ScAlBN3 in P3m1
functional: MACE-MPA-0 (machine-learned potential)
lowest Γ-point phonon frequency excluding acoustic modes (imaginary reported as negative): -114.8 cm-1

AlInO3 in R3c, -4.5% uniaxial strain along [11-20], other dimensions held
functional: MACE-MPA-0 (machine-learned potential)
lowest Γ-point phonon frequency excluding acoustic modes (imaginary reported as negative): 145.1 cm-1

CuZrMoO₆ in P4₂nm
functional: SevenNet-0+D3(BJ) (machine-learned potential)
lowest Γ-point phonon frequency excluding acoustic modes (imaginary reported as negative): -69.81 cm-1

Ag₃Hg₃Sn₂ in Pmm2
functional: PET-OMAD-S (machine-learned potential)
lowest Γ-point phonon frequency excluding acoustic modes (imaginary reported as negative): 20.35 cm-1